GaAl7N8 in Cm, Ni_i defect, ordered alloy
functional: HSE06
d_min(Ni–N), q = +2: 2.05 Å
d_min(Ni–N), q = +1: 1.95 Å
d_min(Ni–N), q = 0: 1.89 Å
d_min(Ni–N), q = -2: 1.84 Å